First-principles data

[DFT (PBEsol)] cadmium sulphide (P63mc, #186), P = 10 GPa: theoretical band gap = 1.3 eV; vs expt.: CdS (phase not stated) at ambient pressure: band gap = 2.3 eV (Pt-loaded photocatalyst)
[optB88-vdW] Hf2B (R3m, #160): theoretical band gap = 0.0 eV
[HSE06 hybrid DFT] In2MnSc3 (P4/mmm, #123): theoretical band gap = 0.0 eV
[GW (G₀W₀@r²SCAN)] YLaRbKS4 (P2/m, #10): theoretical band gap = 3.9 eV